DFT results

Crystal; Symmetry; Case; Theory; Remark; Result
TiTa2NbC4 (titanium tantalum niobium carbide); P4/mmm; -; mTASK; -; theoretical band gap 0.00 eV
MnFe2Pt; I4/mmm; Cu substituting for Fe, 1 in 18; DFT (PBEsol); not the ground state; "lattice constant a 3.593 Å; lattice constant c 7.906 Å; mean distance from the doped site to its 12 nearest neighbours 2.621 Å; change in volume per atom -0.017 %"